With r2SCAN, we obtain for YAl2Si2 (P-3m1, trigonal) a crystal density of 3.31 g cm⁻³, a decomposition energy ΔEd (compound minus competing phases) of -15 meV per atom and a D(EF) of 0.31 per eV per atom.
Calculations on Na2SrGeO4 (Cmc2_1, orthorhombic) with r2SCAN, of the electrons alone, at long wavelengths yield a refractive index of 1.716 and a birefringence of 0.025.
With r2SCAN+rVV10, we obtain for Sb2Se2ICl (Pmn2_1, orthorhombic) an enthalpy of formation of -0.50 eV atom⁻¹.
Calculations on SrV2O6 (C2/m, monoclinic) with PBEsol yield an enthalpy of formation of -2.64 eV atom⁻¹.
With r2SCAN, we obtain for LaZnSn (P63mc) a net magnetic moment μ of 0.00 μB/atom.
Calculations on Ta2Nb3 (I4/mmm, tetragonal) with r2SCAN, from the optical spectrum yield a plasma frequency of the conduction electrons of 7.96 eV.
Calculations on KGeBrF2 (P2_1, monoclinic) with r2SCAN+rVV10 yield a net magnetic moment μ of 0.00 μB/atom.
Calculations on HfTa2B2C (Cmmm, orthorhombic) with r2SCAN yield a volume per atom of 11.8 Å³ per atom.
With PBEsol, at 300 K with vibrations, we obtain for Y5S4 (R-3m, rhombohedral) a PBEsol volume at 300 K including vibrational effects of 22.19 Å³ per atom.
With r2SCAN+rVV10, averaged at 300 K, we obtain for Ge2TeSe (P2_1/m, monoclinic) an average hole effective mass of 0.59 m₀.
With r2SCAN, we obtain for Ni2ZnAl (Fm-3m) a theoretical energy gap of 0.00 eV.
With r2SCAN, we obtain for NdBi2O4I (P4/mmm) an enthalpy of formation of -2.04 eV atom⁻¹.
Calculations on Mg2BiBr (R-3m, rhombohedral) with r2SCAN yield a volume per atom of 28.9 Å³ per atom.
With isotropic Eliashberg theory in r2SCAN, we obtain for BaNb4O5F (P4/mmm, tetragonal) an isotropic Eliashberg Tc (r2SCAN) of 0.0 K.
Calculations on Sc2GaO3(BO3) (P2_1/m, monoclinic) with PBEsol yield a volume per atom of 11.4 Å³ per atom.
Calculations on SrBi2Al2O7 (I4/mmm, tetragonal) with r2SCAN yield an enthalpy of formation of -2.41 eV atom⁻¹.